Calculated properties

formula	space group	case	experimental value	functional	remark	surface energy σ [J/m²]
tetragonal HfTa2N	P4/nmm	(111) surface plane	-	r2SCAN	-	2.4
monoclinic VSbO5	Cc	(110) surface plane	-	r2SCAN	may be polar	0.6
tetragonal Ta8Fe	I4/mmm	(301) surface plane	-	r2SCAN	-	2.6
Cd2SnSe4	I-4	(101) surface	-	r2SCAN+rVV10	-	0.6
orthorhombic-I ZrO2	Pbca	(011) surface	ZrO2 (monoclinic, P21/c): mean surface energy 1.9 J/m² (surface enthalpy, derived from calorimetric data)	r2SCAN+rVV10	-	1.8
rhombohedral NaPbF3	R3c	(12-32) surface plane	-	r2SCAN	-	0.4
tetragonal FeNi8	I4/mmm	(110) surface plane	-	r2SCAN	-	2.6
orthorhombic Sc3IrSi3	Pnma	(001) surface plane	-	r2SCAN	-	1.6
tetragonal TiNb4Mo3	P4/mmm	(102) surface plane	-	r2SCAN	-	2.7
Nb5AlSn2	I4/mcm	(310) surface	-	r2SCAN	-	2.1
tetragonal MgZnSnO4	P4122	(001) surface plane	-	r2SCAN	-	1.3
cubic Si7C	P-43m	(310) surface plane	-	r2SCAN	-	1.3